DFT results

Ruddlesden–Popper Na2Gd2Ti3O10 | r2SCAN meta-GGA | site-averaged Gd spin moment (incl. induced contributions): 7 μ_B
EuZnSbF (P4/nmm) | r2SCAN+U | site-averaged Eu spin moment (incl. induced contributions): 6.99 μ_B
La2Cr2Si2N (C2/m, no. 12) | r2SCAN meta-GGA | site-averaged Cr spin moment (incl. induced contributions): 2.76 μ_B
InVF4 (C2/c, no. 15) | r2SCAN+U | site-averaged V spin moment (incl. induced contributions): 2 μ_B
LiZnVF6 (P321) | r2SCAN+U | site-averaged V spin moment (incl. induced contributions): 2 μ_B
LiNiGeO4 (Imma, no. 74) | r2SCAN+U | site-averaged Ni spin moment (incl. induced contributions): 1 μ_B
LiLa4CoO8 (Cmmm, no. 65) | r2SCAN+U | site-averaged Co spin moment (incl. induced contributions): 2 μ_B
BaY(BO3)2 (R-3, no. 148) | r2SCAN meta-GGA | site-averaged O spin moment (incl. induced contributions): 0.17 μ_B
LiCoInF6 (P42nm, no. 102) | r2SCAN+U | site-averaged Co spin moment (incl. induced contributions): 3 μ_B
Ba2MnThSe5 (Cmc21) | r2SCAN meta-GGA | site-averaged Mn spin moment (incl. induced contributions): 4.94 μ_B
RbMnAs2O7 (P-1, no. 2) | r2SCAN+U | site-averaged Mn spin moment (incl. induced contributions): 4 μ_B
Ca2CoPdO5 (Cmc21, no. 36) | r2SCAN meta-GGA | site-averaged Co spin moment (incl. induced contributions): 2.88 μ_B
SrMoSiO5 (C2/c, no. 15) | r2SCAN+U | site-averaged Mo spin moment (incl. induced contributions): 2 μ_B
KFe(CO3)2 (R-3) | r2SCAN+U | site-averaged Fe spin moment (incl. induced contributions): 5 μ_B
FeRhTeO6 (P42nm, no. 102) | r2SCAN+U | site-averaged Fe spin moment (incl. induced contributions): 5 μ_B
Ba2BiFeO5 (Cmc21) | r2SCAN meta-GGA | site-averaged Fe spin moment (incl. induced contributions): 4.83 μ_B
Sr2FeWO6 (P21/c) | r2SCAN+U | site-averaged Fe spin moment (incl. induced contributions): 4 μ_B
Sc2MnGeSi (C2/m, no. 12) | r2SCAN meta-GGA | site-averaged Mn spin moment (incl. induced contributions): 2.8 μ_B
Cu(IO3)(OH) (Pnma, no. 62) | r2SCAN+rVV10 | site-averaged Cu spin moment (incl. induced contributions): 1 μ_B
ordered ZrFeIrGa0.5Al0.5 (P-4m2, no. 115) | r2SCAN meta-GGA | site-averaged Fe spin moment (incl. induced contributions): 2.32 μ_B
GdYScSbO7 (Imma, no. 74) | r2SCAN meta-GGA | site-averaged Gd spin moment (incl. induced contributions): 7 μ_B
Nb3Mn2Ga3 (Immm) | r2SCAN meta-GGA | site-averaged Mn spin moment (incl. induced contributions): 2.89 μ_B
Y2CrIr3 (R-3m, no. 166) | r2SCAN meta-GGA (remark: With all its spins parallel, the crystal lies 25 meV per spin above this order in r2SCAN, which is far less than in the model. So its spins don't follow the model, and none of these values can be relied on) | site-averaged Cr spin moment (incl. induced contributions): 2.2 μ_B
KTlNiF6 (P-31c, no. 163) | r2SCAN+U | site-averaged Ni spin moment (incl. induced contributions): 2 μ_B